Calculated properties

We ran r2SCAN meta-GGA on the (110) surface of CuMoO4 in Cmcm (9.6 Å film) and found that its magnetic moment is 0.17 Bohr magnetons per atom.
We ran GGA-PBEsol on an ultrathin sheet of Sb4STe5 and found that its valence band maximum below the vacuum level is 4.85 eV.
When the (100) surface of ZrSbSe in Immm, No. 71 (thickness t = 9.4 Å) is calculated with GGA-PBEsol, the near-Fermi-level density of states (DOS, window half-width ≈ 0.2 eV) is 0.189 states/eV per atom.
We ran HSE06 hybrid DFT on the (010) surface of Pd3Te2 in Ibam, No. 72 (thickness t = 21.9 Å) (remark: doubtful: it includes the strain energy of another functional's geometry) and found that its surface energy per unit area is 0.38 J/m².